Computed values

Crystal, Symmetry, System, Functional, Remark, Result
amorphous SiO2 with 4.1×10¹⁴ OH/cm², -, "reaction [C4H12NSi]* + Mo(PhEt)2 → [C4H12NSi]Mo(PhEt)* + PhEt (Mo(PhEt)2 = bis(ethylbenzene)molybdenum) at a full inhibitor layer of bis(dimethylamino)dimethylsilane (bound by SiMe2(NMe2)2 + H* → SiC4H12N* + C2H7N; 2.1 per nm²), 1.45 nm² cell", optB88-vdW//r²SCAN+rVV10, not checked against measurements; one patch of a glass that a learned potential made; the slab has a lower form, energy of the separated products relative to the separated reactants 1.59 eV
a free-standing (100) film of 8 cation layers cut from polar orthorhombic (Pca21) ZrO2, -, "polar axis c, with 2 × (O replaced by 2 F) on each face per 26 Å² cell", r²SCAN+rVV10, not checked against measurements; the k-mesh can miss a band edge, ionisation energy (mean of both faces) 9.45 eV; Eea averaged over the two sides 4.97 eV; calculated band gap (counting any surface states) 4.48 eV
substitutional nitrogen impurity (N_O) in amorphous In-Ga-Zn-O of composition In:Ga:Zn = 2:3:1, -, "at an O site originally bonded to Ga at 1.85 Å, Ga at 2.02 Å, In at 2.09 Å", DD-PBE0, "a learned potential made the glass; not checked against measurements, and a related check on crystals missed; a single hole may be bound too weakly; one site in one model", (0/+1) thermodynamic transition level below the conduction band edge 0.84 eV; (0/+1) thermodynamic transition level above the valence band edge 2.85 eV
non-crystalline In–Ga–Zn oxide with [In]:[Ga]:[Zn] = 1:1:4, -, "O atom (neighbours Zn at 1.90 Å (which has 3 O), Zn at 1.95 Å (4 O), In at 2.14 Å (6 O); 2.79 Å from the defect) at an O vacancy (charge +1; the missing O was bonded to 1 In and 3 Zn; nearest metals Zn at 1.7 Å, Zn at 1.7 Å, Zn at 1.9 Å, In at 2.4 Å and Ga at 3.6 Å)", DFT (r2SCAN), not checked against measurements; a learned potential made the glass; this form is never the stable one in HSE06, oxygen-17 isotropic hyperfine coupling (HFC) -66.4 MHz; smallest-magnitude ¹⁷O A-tensor principal component -51.8 MHz; principal value of A(¹⁷O) with the second-largest magnitude -52.2 MHz; ¹⁷O hyperfine tensor eigenvalue of greatest magnitude -95.2 MHz
Hf–O bond-breaking reaction of the HfO2 model cluster Hf(OH)3-OHf(OH)3 with HO2⁻ (O–O bond retained) in water, -, "3 further explicit waters, etchant at 1 mol/L, a path on which the metal first binds the new group", r²SCAN-D4/SMD//B3LYP-D4, "this method missed its lab check; in ωB97M-V/SMD it lies below a neighboring minimum, so is no barrier from that side; includes the metal's uptake of water; the metal may hold too few waters; forms with a further bridge, which can be much lower, were left out", free energy of the Hf–O bond-forming transition state TS1 relative to the isolated reactants at 25 °C -105.9 kJ/mol; Gibbs free energy of the second transition state (H transfer) relative to the separated reactants at 25 °C -144.1 kJ/mol
an N dangling bond (backed by three Ga) near the interface of HfO2 on GaN(0001), -, "1.1 Å into the GaN from interface 2, the N face, (000-1), of GaN against HfO2, total charge 0, reaction: N• + H2 → N-H + H", LC-ωPBE, "one path at one site in one model; the released atom ends up bonded, not free; may include a change elsewhere in the stack; the start is hardly a minimum; not checked against measurements", initial-state energy relative to the isolated neutral dangling bond and gas-phase H2 0.75 eV
non-crystalline In–Ga–Zn oxide with [In]:[Ga]:[Zn] = 1:2:1, -, "Ga atom (with a share of the trapped electrons; neighbours O at 1.86, 1.99, 2.03 and 2.07 Å; nearest metal Ga at 2.61 Å; 1.84 Å from the defect) at an O vacancy (charge 0; the missing O was bonded to 3 Ga; nearest metals Ga at 1.6 Å, Ga at 1.8 Å, Ga at 2.4 Å, Zn at 2.7 Å and Ga at 3.5 Å)", r²SCAN ΔSCF, not checked against measurements; a learned potential made the glass, core-electron binding energy shift ΔCEBE of Ga 2p from the Ga mean in the defect-free film -0.30 eV
dissociative ionization of gaseous Ta(CF3)Cl4 by electron impact to give TaCl4 + CF3⁺ + 2 e⁻, -, -, B2GP-PLYP-D3(BJ)//ωB97X-D3(BJ), not checked against measurements, thermodynamic threshold energy at 0 K 11.25 eV
the reaction SiClOH* → SiOH* + Cl* on Si-terminated Mo3Si(110), -, -, optB88-vdW//rev-vdW-DF2, the same calculation in rev-vdW-DF2 missed its lab check, transition-state energy relative to the adsorbed reactant 0.36 eV
β-Si3N4, P63/m, "Ge on Si's site next to O on N's site, charge 0, spin 1/2, on the N site with 3 Si at a mean 1.73 Å, about Cs symmetry, nucleus: Si with 4 N at 1.71 to 1.74 Å, 2.9 Å from the atom with the most spin, mean of 2 alike", hybrid DFT (HSE06), this charge is never the stable one, integrated spin magnetization in the atom's Voronoi volume 0.001 electrons; Ns↑ − Ns↓ in the atom's PAW sphere -0.001 electrons; atomic d spin population ρd (PAW sphere) 0.001 electrons
rocksalt MgO, -, "interstitial H atom paired with an interstitial H atom, charge 0, C3v symmetry", RPBE at r²SCAN's lattice, the structure may be metastable in r2SCAN; the structure changed as it relaxed, "H–H bond length at the defect (78-site supercell, single k-point) 0.789 Å"
bare bixbyite In2O3(111), -, "ligand transfer O* + SOCl2 → O-SOCl* + Cl*, which hands Cl to a top In atom (originally bonded to 5 O), 1.78 nm² cell", transition-state theory on HSE06-D3(BJ)//r²SCAN+rVV10, not checked against measurements; the barrier may be largely the molecule's release from another site; the ligand ends on another atom, "log10 of the pseudo-first-order rate constant in s⁻¹ per free site, from the gas at 1 Torr and 250 °C 3.8; log10 of the pseudo-first-order rate constant in s⁻¹ per free site, from the gas at 1 Torr and 350 °C 3.3; log10 of the surface reaction rate constant in s⁻¹ at 150 °C, from the adsorbed state 4.3; log10 of the surface reaction rate constant in s⁻¹ at 250 °C, from the adsorbed state 5.9; log10 of the surface reaction rate constant in s⁻¹ at 350 °C, from the adsorbed state 7.1"